Calculated properties

r2SCAN on r2SCAN+rVV10 geometries run on a free-standing (101) film of 8 cation layers cut from polar orthorhombic (Pca21) Hf0.5Zr0.5O2, polar axis c, Hf and Zr in alternate planes, with 1 HCl taken up on each face per 37 Å² cell (remark: not checked against measurements) finished: parent bulk phase energy with the monoclinic (P21/c) bulk set to zero = 54.6 meV per cation